MnNiSi (P63/mmc) was studied in PBEsol, where its density equals 7.058 g/cm³, its mean distance to the nearest neighbour equals 2.345 Å, its lattice constant a equals 3.907 Å, its lattice constant c equals 5.045 Å and its mean distance from Ni to its 11 nearest neighbours equals 2.483 Å. As measured, it has a = 4.04, c = 5.38 Å (hexagonal Ni2In type, 1273 K).